DFT results

one-shot HSE06 on r²SCAN+rVV10 orbitals and geometries gives an isolated slab with 6 metal-atom layers built from bulk ferroelectric Pca21 Hf0.5Zr0.5O2 in the (100) orientation (polar axis c, Hf and Zr in alternate planes, 1×2 cell, bare, doped with 1 La for Hf and 1 F for O per 51 Å² cell, dopants in the second cation layer at the face with the lower vacuum level before doping) (remark: the same calculation in r2SCAN+rVV10 missed its lab check) a segregation energy E_seg relative to the centre of the film (negative if favourable) of -0.509 eV per La. one-shot HSE06 on r²SCAN+rVV10 orbitals and geometries predicts that an isolated slab with 6 metal-atom layers built from bulk ferroelectric Pca21 ZrO2 in the (100) orientation (P ∥ c, bare 1×2 slab cell, 1 La-for-Zr and 1 F-for-O substitutions per 51 Å², dopants in the top cation layer) (remark: the same calculation in r2SCAN+rVV10 missed its lab check; the doped film is only metastable) has a segregation energy E_seg relative to the centre of the film (negative if favourable) of -2.067 eV per La.